## P21/c SrNb2O6(011) on Fm-3m CaS(100)
r2SCAN+rVV10 results
interfacial work of separation: 0.630 J/m²
shortest nearest-neighbour distance across the interface: 2.28 Å
interface dipole potential step ΔV: -0.761 eV

## fergusonite GdNbO4 (010) covered by trigonal Te (10-10)
r2SCAN+rVV10 results
interfacial work of separation: 0.257 J/m²
shortest nearest-neighbour distance across the interface: 2.82 Å
interface dipole potential step ΔV: -0.0615 eV